aluminium antimonide, N-for-Sb substitution (N_Sb) / r2SCAN+rVV10 with HSE06 band edges (remark: spin-orbit coupling matters here, and is left out) / acceptor ionization energy (0/-) 1.33 eV / trap depth Ec − Et (0/-) 0.43 eV
unimolecular decomposition of WBr5(g) to WBr4(g) and Br(g) / B2GP-PLYP-D3(BJ)//ωB97X-D3(BJ) (remark: not checked against measurements) / BDE(0 K) 2.27 eV
amorphous SiO2 with 4.1×10¹⁴ OH/cm², tetrakis(dimethylamido)titanium adsorbed, surface cell area 1.45 nm² / r2SCAN+rVV10 (remark: one patch of a glass that a learned potential made; the slab has a lower form) / adsorption-induced dipole moment per cell, positive if its positive end points away from the surface 0.64 e Å / zero-point energy correction to the adsorption energy 0.07 eV / harmonic-limit adsorption entropy at 250 °C, 1 bar -236 J/(mol K)
gas-phase abstraction Pt(CH3)3Cp + OH → Pt(CH2)(CH3)2Cp + H2O / PW6B95-D3(BJ)//ωB97X-D3(BJ) (remark: the same calculation in ωB97M-V missed its lab check on transition metals' reaction enthalpies) / enthalpy of reaction at 298 K -72.5 kJ/mol